Q: What does r2SCAN give for an O atom (bonded to 1 In, 1 Ga and 2 Zn; 3.24 Å from the defect) at interstitial H (charge +1; as a hydroxyl; nearest metals Zn at 2.5 Å, Ga at 2.7 Å, In at 2.8 Å, Zn at 2.9 Å and Zn at 3.0 Å) in a-InGaZnO₄ (low density, 5.53 g/cc) (remark: not checked against measurements; a learned potential made the glass; without the cell's charged background, about 0.2 eV higher per unit of positive charge; with the core hole its sign may differ)?
A: The initial-state O 1s binding-energy shift (relative to its element's mean in the defect-free film) is -0.02 eV and the initial-state O 1s binding-energy shift (relative to the same atom without the defect) is 0.00 eV.